Simulation summary

Zn11RhSc (space group C2/m, #12); r²SCAN; resistivity times mean free path along worst axis 16.1 ×10⁻¹⁶ Ω m²
Ca2Mg6Sn3 (space group P-62m); r²SCAN; resistivity times mean free path along worst axis 61.2 ×10⁻¹⁶ Ω m²
Pt5Ca2P2 (space group P4/mmm, #123); r²SCAN; resistivity times mean free path along worst axis 35.1 ×10⁻¹⁶ Ω m²
AlNiHo (space group P-62m, #189); r²SCAN; resistivity times mean free path along worst axis 16.8 ×10⁻¹⁶ Ω m²
AlCaBa2Si2 (space group Ibam, #72); r²SCAN; resistivity times mean free path along worst axis 65.5 ×10⁻¹⁶ Ω m²; spin polarisation of current 35 %
PdSrLi (space group P4/nmm, #129); r²SCAN; resistivity times mean free path along worst axis 21.3 ×10⁻¹⁶ Ω m²
AgFeY3 (space group P2_1/m, #11); r²SCAN; resistivity times mean free path along worst axis 89.6 ×10⁻¹⁶ Ω m²
ZnPt9Y2 (space group P4/mmm, #123); r²SCAN; resistivity times mean free path along worst axis 21.4 ×10⁻¹⁶ Ω m²
Al2Zn2Sc3 (space group C2/m, #12); r²SCAN; resistivity times mean free path along worst axis 31.1 ×10⁻¹⁶ Ω m²
AgCu3La2Ge4 (space group P-4m2, #115); r²SCAN; resistivity times mean free path along worst axis 28.3 ×10⁻¹⁶ Ω m²
ordered AgGa0.5Al0.5 (space group Pmm2, #25); r²SCAN; resistivity times mean free path along worst axis 13.5 ×10⁻¹⁶ Ω m²
Au5IrSc6 (space group Cmmm, #65); r²SCAN; resistivity times mean free path along worst axis 14.7 ×10⁻¹⁶ Ω m²
InCd2Au2CuY3 (space group Amm2, #38); r²SCAN; resistivity times mean free path along worst axis 28.8 ×10⁻¹⁶ Ω m²
ZnAg3La3 (space group C2/m, #12); r²SCAN; resistivity times mean free path along worst axis 31.4 ×10⁻¹⁶ Ω m²; spin polarisation of current -5 %
IrFe5 (space group Cmmm, #65); r²SCAN; resistivity times mean free path along worst axis 11.9 ×10⁻¹⁶ Ω m²; spin polarisation of current 51 %
ScSbTe (space group I4/mmm, #139); r²SCAN+rVV10; resistivity times mean free path along worst axis 455 ×10⁻¹⁶ Ω m²
La4RuCu (space group C2/c); r²SCAN; resistivity times mean free path along worst axis 25.9 ×10⁻¹⁶ Ω m²
Bi2VHf4 (space group I4/mcm, #140); r²SCAN; resistivity times mean free path along worst axis 76.6 ×10⁻¹⁶ Ω m²
AuAg2Mg4 (space group R-3m, #166); r²SCAN; resistivity times mean free path along worst axis 27.6 ×10⁻¹⁶ Ω m²
Pt5Ba2Si4 (space group C2/m, #12); r²SCAN; resistivity times mean free path along worst axis 23.1 ×10⁻¹⁶ Ω m²
Ag3MgY4 (space group Pmmm, #47); r²SCAN; resistivity times mean free path along worst axis 24.6 ×10⁻¹⁶ Ω m²
CaY2Au3 (space group P4/mmm); r²SCAN; resistivity times mean free path along worst axis 16.3 ×10⁻¹⁶ Ω m²
Al6RhMg2 (space group P-3m1, #164); r²SCAN; resistivity times mean free path along worst axis 20.5 ×10⁻¹⁶ Ω m²
GaSr4Sb4 (space group P4_2/nmc, #137); r²SCAN+rVV10; resistivity times mean free path along worst axis 51.3 ×10⁻¹⁶ Ω m²